DFT results

Compound; Symmetry; System; Method; Remark; Result
a 2-atom Ni cluster on a free monolayer of MoS2, with one top S in 16 missing; -; lowest form found, unreacted with the surface; r2SCAN+rVV10; "this method missed its lab check; each separated part has a vacancy of its own"; "binding energy per atom relative to isolated adatoms (positive = bound) -0.53 eV; single-atom removal energy, referenced to an isolated adatom on the surface -1.06 eV"
wet-etch step in which aqueous H2PO4⁻ breaks the Si-O bond of the SiO2 cluster model Si(OSiH3)F2-OSiH3; -; 3 further explicit waters, etchant at 1 mol/L, associative path; B3LYP-D4/C-PCM; this method missed its lab check; increase in Gibbs energy at 25 °C across the pair of points setting the barrier in ωB97M-V 53.8 kJ/mol
(2×1)-reconstructed Si(100) surface with each dimer atom capped by a single H; -; "band of the C-H stretch of CH2 bonded to C and N (the lower in wavenumber of 2 such; 2 modes per cell) at the reacting site after the step Si-H* + Hf(NEtMe)4 → Si-Hf(NEtMe)3* + HNEtMe, 1.2 nm² cell"; rev-vdW-DF2; the product may have lower forms; mean bond distance of the stretching bonds 1.111 angstrom
C2H2 adsorbed on Si-terminated IrSi(011) (axes b < a < c); -; -; detailed balance with unit sticking on optB88-vdW//rev-vdW-DF2; the same calculation in rev-vdW-DF2 missed its lab check on binding energies; "log10(k_des/s⁻¹) at 200 °C -4.2; log10(k_des/s⁻¹) at 300 °C -0.5; log10(k_des/s⁻¹) at 400 °C 2.2"
Si substituting for Ni at the Σ3 (111)[1-10] symmetric tilt grain boundary in fluorite NiSi2; -; one antisite atom per 0.88 nm²; DFT (PBEsol); not checked against measurements; Rice-Wang strengthening energy per antisite atom (positive = strengthening, negative = embrittling), antisite atom at its most stable site on either fracture surface 0.20 eV
gaseous MoO(Me-amd)⁻; -; triplet, anion of: (N,N'-dimethylacetamidinato)oxomolybdenum; ωB97X-D3(BJ); a ground state's spin is unsure; "d(Mo–O) 1.714 angstrom; Mo–N distance (center to ligand) 2.184 angstrom; ∠N–Mo–N 61 deg; θ(N–Mo–O) 139 deg"
Al2O3 on Al0.25Ga0.75N(0001); -; "Al atom (bonded to 1 F at 1.69 Å, 2 O at 1.74 to 1.81 Å and 1 N at 1.82 Å; bonded to the added F; 0.7 Å into the amorphous Al2O3 from the interface at the N face (000-1) of Al0.25Ga0.75N) at an O vacancy with added 2 F (charge 0; 1.2 Å into the amorphous Al2O3 from the interface at the N face (000-1) of Al0.25Ga0.75N) in a stack"; HSE06 ΔSCF; "atoms' shifts narrowly missed their lab check; one small model of the interface; the glass has partly ordered; the frozen core made Al's shifts 12% off in test molecules; includes this model's interface dipole"; Al 2p CLS vs. the mean BE in the defect-free Al0.25Ga0.75N interior 1.42 eV
wurtzite Al0.75Sc0.25N with Ca on 2.08% of the cation sites and O on 2.08% of the anion sites; -; stress-free, one quasi-random Al35Sc12CaN47O cell, single domain; hybrid DFT (HSE06); the same calculation in r2SCAN+rVV10 missed its lab check; "piezoelectric modulus d33 16.2 pm/V; piezoelectric modulus d31 -6.0 pm/V; piezoelectric modulus d15 -2.8 pm/V; d33,f (clamped film, along c) 9.68 pm/V"
second activated complex formed when an aqueous HF2⁻ ion cleaves the yttrium–oxygen bond of the Y2O3 model compound YCl2(H2O)-OY(OH)2(H2O); -; "3 further explicit waters, etchant at 1 mol/L, a path on which the metal first binds the new group; at this point: Y-F forms"; ωB97M-V/SMD//B3LYP-D4; -; "Y–O(leaving group) Wiberg bond index 0.45; IAO-derived charge of the yttrium center 1.26 e; IAO charge on the leaving O -0.83 e; Wiberg bond index (WBI) for the incipient Y–F bond 0.07"
gas-phase dissociative ionization e⁻ + Mo(EtCp)2H → Mo(EtCp)H + EtCp⁺ + 2 e⁻; -; -; ωB97M-V//ωB97X-D3(BJ); "not checked against measurements; a ground state's spin is unsure"; E_th (thermochemical, 0 K) 12.92 eV
process e⁻ + Mo(C6H6)(CO)3 → Mo(C6H6)(CO)2⁻ + CO (DEA, gas phase); -; -; B2GP-PLYP-D3(BJ)//ωB97X-D3(BJ); not checked against measurements; E_th (thermochemical, 0 K) 1.01 eV
subsurface interstitial C under the Si-terminated TaSi2(10-12) surface; -; 1.0 C atoms/nm², most stable site 2.15 to 4.3 Å deep; RPBE on rescaled rev-vdW-DF2 geometries; the same calculation in rev-vdW-DF2 missed its lab check on pure metals; "absorption energy (C referenced to gas-phase CH4 − 2 H2, negative = exothermic) 4.50 eV; relative energy vs. surface C 2.27 eV"
HBr adsorbed on bare GaN(10-10); -; coverage 1.01 per nm², intact; HSE06-D3//r2SCAN+rVV10; "not checked against measurements; at best metastable, as a reacted form is lower in r2SCAN+rVV10"; adsorption energy E_ads (negative = exothermic) -0.68 eV
a-In–Ga–Zn–O with cation ratio In:Ga:Zn = 3:1:2; -; "In atom (bonded to 5 O; 2.66 Å from the defect) at interstitial H (charge -1; as a hydroxyl; nearest metals Ga at 2.4 Å, In at 2.6 Å, In at 2.7 Å, Zn at 3.3 Å and In at 3.6 Å)"; DFT (r2SCAN); "not checked against measurements; a learned potential made the glass; it may ionize in a larger cell; metals trap two of the electrons, and in HSE06 such forms are almost never as stable as charge +1; without the cell's charged background, about 0.2 eV higher per unit of positive charge; with the core hole its sign may differ"; "initial-state ΔBE(In 1s) vs. the In mean in the defect-free film -0.06 eV; initial-state indium 1s core-electron binding energy minus that of the same atom without the defect -0.21 eV"
a-In–Ga–Zn–O with cation ratio In:Ga:Zn = 4:2:3; -; "In atom (bonded to 6 O; 3.51 Å from the defect) at interstitial H (charge +1; as a hydroxyl; nearest metals Zn at 2.3 Å, Zn at 2.4 Å, Zn at 2.4 Å, In at 2.5 Å and Ga at 3.0 Å)"; HSE06 on r2SCAN geometries; "such values missed their lab check, which had only other elements; a learned potential made the glass"; C_Q (e²qQ/h) of ¹¹⁵In 305 MHz
hydroxylated m-ZrO2(-111) with 4.5 × 10¹⁴ bridging OH/cm²; -; reaction O-H* + butanal → O-(butanal·H)*, 1.33 nm² cell, gas at 10 Pa; transition-state theory on r2SCAN+rVV10; "this method missed its lab check on sticking probabilities; includes a rearrangement of the surface"; "log10 of the prefactor of the reaction from the adsorbed state in s⁻¹ at 250 °C 11.8; log10 of the rate constant from the adsorbed state in s⁻¹ at 250 °C 6.4"
(0001) face of ruthenium with 25% of its hcp hollows filled by oxygen in a 2×2 superstructure; -; Cl atom (bonded to Hf) of intact adsorbed HfCl4, coverage 0.99 per nm²; r2SCAN ΔSCF on r2SCAN+rVV10 geometries; its lab check passed, but had no case like this; Cl 2p3/2 binding energy (referenced to the Fermi level, calibrated to one measured line) 198.67 eV
gas-phase reaction ReI2 → ReI + I; -; -; a collision-limit estimate on r2SCAN-D4//PBE0-D3(BJ); "not checked against measurements; a ground state's spin is unsure"; "upper bound on log10(k∞/s⁻¹) at 200 °C -19.5; upper bound on log10(k∞/s⁻¹) at 300 °C -13.1; upper bound on log10(k∞/s⁻¹) at 400 °C -8.7"
amorphous-phase InGaZnO4; -; "Zn atom (bonded to 4 O; 3.98 Å from the defect) at interstitial H (charge -1; as H on metal; nearest metals Ga at 1.7 Å, Zn at 1.7 Å, Zn at 2.8 Å, Ga at 3.1 Å and Zn at 3.2 Å)"; LAK on r2SCAN geometries; "such values missed their lab check; a learned potential made the glass; usually not the lowest form at this charge"; QCC C_Q for Zn-67 -17.6 MHz
bixbyite diindium trioxide; Ia-3, #206; Al-for-In substitution (Al_In), on the In site with 6 O neighbours at a mean 2.18 Å, net spin 1 μB at charge +1 and 0 μB at charge 0, in a metastable form at charge +1; DD-r2SCAN; such values missed their lab check; vertical PL energy, conduction band electron captured by the defect at q = +1 1.30 eV
wurtzite ZnO with Ca on 8.33% of the cation sites; -; (0001) film at +2% biaxial strain, one quasi-random Zn44Ca4O48 cell; DFT-LDA; not checked against measurements; "a 3.295 angstrom; lattice constant c 5.035 angstrom"
the gas-phase reaction AlH(CH3)F → Al(CH3) + HF; -; -; r2SCAN-D4//PBE0-D3(BJ); not checked against measurements; molar reaction enthalpy at 298 K 316.0 kJ/mol
the gas-phase protolysis SiH2I2 + HCl → SiH2ClI + HI; -; -; transition-state theory with Eckart tunneling on CCSD(T)//ωB97X-D3(BJ); "the same calculation in ωB97M-V missed its lab check on rates; its basis overbinds saddles with such heavy atoms, so the barrier is probably too low"; "common logarithm of the high-pressure limiting rate coefficient in cm³ molecule⁻¹ s⁻¹ at 100 °C -34.1; common logarithm of the high-pressure limiting rate coefficient in cm³ molecule⁻¹ s⁻¹ at 200 °C -29.5; common logarithm of the high-pressure limiting rate coefficient in cm³ molecule⁻¹ s⁻¹ at 300 °C -26.6; common logarithm of the high-pressure limiting rate coefficient in cm³ molecule⁻¹ s⁻¹ at 400 °C -24.4"
CH3C(CH2)NC adsorbed on Ni/Si-terminated NiSi(111); -; -; r2SCAN+rVV10//rev-vdW-DF2; "the same calculation in rev-vdW-DF2 missed its lab check; the surface itself rearranges"; energy of formation from CH4(g), NH3(g) and H2(g) 4.27 eV
bare β-Si3N4(0001); -; "band of the umbrella of CH3 bonded to C (mixed with the wag of CH2 bonded to C and N; 6 modes per cell) at the reacting site after the step Hf(NEtMe)4 → Hf(NEtMe)3* + NEtMe*, 1.5 nm² cell"; r2SCAN+rVV10; "not checked against measurements; the product may have lower forms"; IR band intensity per simulation cell (electric field along the surface normal) 27 km/mol
the reaction C2H4* → CH2CH* + H* on Ir(111) precovered with 7.8 CH per nm²; -; 1.03 nm² cell; rev-vdW-DF2; -; "r(C···H) of the scissile bond in the transition structure 1.53 angstrom; magnitude of the imaginary frequency at the transition state in the rigid-slab approximation 669 cm⁻¹; Bader charge on the adsorbate in the transition state (net) -0.21 e; ZPVE correction to the forward barrier height -0.13 eV"
Mo (molybdenum); Im-3m, #229; Al replacing Mo at a ⟨100⟩ dislocation of edge character, Burgers vector ⟨100⟩, line along ⟨011⟩, glide plane (011), one defect per 8.9 Å of line; r2SCAN on PBEsol geometries; this method missed its lab check in other metals; segregation energy to the dislocation, sign chosen so that positive means attraction 0.87 eV
a-In–Ga–Zn–O with cation ratio In:Ga:Zn = 1:1:4; -; "O atom (bonded to 1 In, 1 Ga and 1 Zn; 3.84 Å from the defect) at interstitial H (charge +1; as a hydroxyl; nearest metals Ga at 2.4 Å, Zn at 2.6 Å, In at 2.6 Å, Ga at 3.1 Å and Ga at 3.5 Å)"; DFT (r2SCAN); "not checked against measurements; a learned potential made the glass; without the cell's charged background, about 0.2 eV higher per unit of positive charge; with the core hole its sign may differ"; "initial-state ΔBE(O 1s) vs. the O mean in the defect-free film 0.38 eV; initial-state oxygen 1s core-electron binding energy minus that of the same atom without the defect 0.27 eV"
a-In–Ga–Zn–O with cation ratio In:Ga:Zn = 2:1:1; -; "Zn atom (neighbours O at 1.84, 1.87 and 1.98 Å; nearest metal Zn at 2.87 Å; 2.41 Å from the defect) at an O vacancy (charge +2; the missing O was bonded to 2 In, 1 Ga and 1 Zn; nearest metals In at 2.1 Å, Zn at 2.4 Å, Ga at 2.4 Å, In at 2.7 Å and In at 3.5 Å)"; DFT (r2SCAN); "not checked against measurements; a learned potential made the glass; the structure isn't a minimum in HSE06; without the cell's charged background, about 0.2 eV higher per unit of positive charge; with the core hole its sign may differ"; "initial-state ΔBE(Zn 1s) vs. the Zn mean in the defect-free film 0.75 eV; initial-state zinc 1s core-electron binding energy minus that of the same atom without the defect 1.21 eV"
the aqueous cleavage of the Si-N bond of Si(NHSiH3)F2-NHSiH3 (a cluster model of silicon nitride) by HF with H3O⁺; -; 3 further explicit waters, etchant at 1 mol/L, its parts already together, associative path; ωB97M-V/SMD//B3LYP-D4; "this method missed its lab check; a structure keeps a stray imaginary mode"; E_elec rel. to isolated reactants (TS1, Si-F formation/H transfer) -18.4 kJ/mol
individual Au adatom on the (111) face of gold; -; -; transition-state theory on RPBE with r2SCAN+rVV10's prefactor; "the same calculation in r2SCAN+rVV10 missed its lab check on barriers; only a scale, as the barrier is under 3 kT"; "adatom hop rate per path along the easy diffusion direction at 250 °C 1.1e+11 s⁻¹; adatom hop rate per path along the easy diffusion direction at 400 °C 1.9e+11 s⁻¹"
two-atom system of uncharged Sn and Te in free space; -; lowest electronic state found, the interaction energy over the bare nuclei's repulsion; scalar-relativistic r2SCAN; not checked against measurements; screening function at r = 2.4 Å -0.000252